Pb2Zn3STe4 (R3m) by LDA -> average volume per atom 31 Å³ per atom
TaNbW6 (Cmmm) by BLYP -> average volume per atom 17 Å³ per atom
W4Se5STe2 (#1) by SevenNet-0+D3(BJ) (machine-learned potential) -> Voigt–Reuss–Hill shear modulus 16.33 GPa, isotropic Young's modulus in the Voigt–Reuss–Hill (VRH) scheme 44.41 GPa, maximum zone-centre vibrational frequency of the computational cell 337.0 cm-1, energy of mixing ΔE_mix (reference states: W2S3Te and W2Se3Te, both in space group Cm) -0.115 meV per atom, isotropic Poisson ratio (VRH) 0.360
β-Sn, [001] axis strained uniaxially by +1% by r2SCAN (remark: without LO-TO splitting) -> highest Γ-point phonon frequency 127 cm-1; vs experiment: unstrained Sn (β-Sn, I41/amd): highest zone-centre phonon = 132.5 cm⁻¹ (Γ5 mode, neutron scattering)
W3VCN (Imm2), +1.5% biaxial strain in the (010) plane by PBEsol -> lowest ω_opt(Γ) (< 0 if imaginary) 101.2 cm-1
Mg2SrH6 (#162), (11-20) biaxial strain, ε = -2.25% by PET-MAD-S 1.6 (machine-learned potential) -> average volume per atom 13 Å³ per atom
CsInF2Cl2 (P4/mmm) by PBEsol -> optical constant n at 193 nm 1.827, Im(ñ) at 193 nm 0.319, directionally averaged long-wavelength refractive index 1.663, signed birefringence (nε − nω) 0.115
GeSi3 (#10), (010) biaxial strain, ε = -0.5% by r2SCAN+rVV10 -> average volume per atom 20 Å³ per atom
NiV5 (#10), (001) biaxial strain, ε = +1% by r2SCAN -> largest Ni–ligand distance in the first coordination shell 3.026 Å
PtSnTiSe6 (#156) by r2SCAN+D3(BJ) -> lowest ω_opt(Γ) (< 0 if imaginary) 19.83 cm-1
Cs4IrO4 (C2/m) by optB86b-vdW (remark: doubtful: it includes the strain energy of another functional's geometry) -> enthalpy of formation -1.4 eV atom⁻¹
MoW2Nb3 (#38) by HSE06 -> electronic DOS in a window of about ±0.2 eV centered on the Fermi energy 0.610 states/eV per atom
Zn2Cd3STe4 (#44) by PBEsol -> speed of sound (shear waves, polycrystal) 1.774 km s⁻¹, ΘD (elastic) 191.6 K
TiAg2BeS4 (#121), [100] axis strained uniaxially by -2% by TPSSh -> average volume per atom 20 Å³ per atom
Zr2S2SeTe (#156), (0001) biaxial strain, ε = +0.5% by HSE06+D3(BJ) -> electronic DOS in a window of about ±0.2 eV centered on the Fermi energy 0.176 states/eV per atom, energy relative to the unstrained structure 0.532 meV per atom, mean biaxial stress (tension positive) 0.727 GPa
GaLa2Se (#166) by LDA -> enthalpy of formation -1.2 eV atom⁻¹